Computed values

## Cr2BaAsO10 in No. 2
DFT (r2SCAN) results
K/μ: 1.99
compressional wave velocity: 3.96 km/s
transverse speed of sound: 2.17 km/s
mean acoustic wave velocity: 2.42 km/s
Debye temp.: 293 K
minimum phonon thermal conductivity: 0.77 W/(m·K)